Q: What does r2SCAN meta-GGA give for glassy Fe67Ta6B27 (remark: a learned potential made the glass)?
A: The density ρ is 8.21 g/cm3.

Q: What does r2SCAN+rVV10 give for As17Sb50Se24S9 glass (remark: a learned potential made the glass)?
A: The density ρ is 5.39 g/cm3.

Q: What does r2SCAN+rVV10 give for 51.5Bi2O3·48.5PbO glass (remark: a learned potential made the glass; the cells have voids)?
A: The density ρ is 8.05 g/cm3.

Task: estimate the r2SCAN+rVV10 result for amorphous In42Zn33Sn25 oxide (remark: a learned potential made the glass).
Answer: density ρ 6.515 g/cm3, modulus of elasticity in tension 108.984 GPa, mean cation coordination number 5.272, bond length (mean) 2.088 Å and formation energy -1.717 eV atom⁻¹

Task: estimate the r2SCAN+rVV10 result for Sb53Te47 glass (remark: a learned potential made the glass).
Answer: density ρ 5.942 g/cm3, modulus of elasticity in tension 22.969 GPa, average coordination number 2.755, bond length (mean) 2.905 Å and formation energy 0.035 eV atom⁻¹

Task: estimate the r2SCAN+rVV10 result for Ge23Sb18Te18Se41 glass (remark: a learned potential made the glass).
Answer: density ρ 5.07 g/cm3

Q: What does r2SCAN+rVV10 give for Si27As7Sb8Se58 glass (remark: a learned potential made the glass)?
A: The density ρ is 3.73 g/cm3.

Task: estimate the r2SCAN+rVV10 result for 50.8B2O3·18.6La2O3·30.5ZrO2 glass (remark: a learned potential made the glass).
Answer: density ρ 4.134 g/cm3, modulus of elasticity in tension 75.207 GPa, mean cation coordination number 4.769, bond length (mean) 1.986 Å and formation energy -3.092 eV atom⁻¹

Task: estimate the r2SCAN+rVV10 result for amorphous Si56Zr24Al20 oxynitride with 50% N (remark: a learned potential made the glass).
Answer: density ρ 3.66 g/cm3

Q: What does r2SCAN+rVV10 give for amorphous Zn79In12Ga9 oxide (remark: a learned potential made the glass)?
A: The density ρ is 5.709 g/cm3, the modulus of elasticity in tension is 93.616 GPa, the mean cation coordination number is 4.294, the bond length (mean) is 1.997 Å and the formation energy is -1.619 eV atom⁻¹.

Task: estimate the a learned potential result for Si0.39Ta0.38Al0.17Y0.06O1.587N0.325 glass.
Answer: density ρ 4.780 g/cm3, atomic density (N) 70.128 atoms/nm³ and mean cation coordination number 4.663

Q: What does r2SCAN+rVV10 give for 41.8Al2O3·46.8SiO2·11.3SrO glass (remark: a learned potential made the glass)?
A: The density ρ is 3.00 g/cm3.